DFT results

- amorphous In-Ga-Zn oxide (In:Ga:Zn = 3:1:2), In atom (bonded to 6 O; 3.22 Å from the defect) at an O vacancy with one H 3.3 Å away (charge -1; as H on metal; the missing O was bonded to 3 In and 1 Zn; the metals nearest to the vacant site are In at 1.7 Å, In at 2.1 Å, In at 2.5 Å, In at 2.7 Å and Zn at 3.7 Å): HSE06 on r2SCAN geometries (remark: such values missed their lab check, which had only other elements; a learned potential made the glass; it may ionize in a larger cell; metals trap two of the electrons, and in HSE06 such forms are almost never as stable as charge +1) C_Q(¹¹⁵In) 182 MHz
- diffusion of the pair of substitutional Mo and a vacancy on Al sites in bulk θ-CuAl2: DFT (PBEsol) (remark: not checked against measurements) activation energy for migration 1.31 eV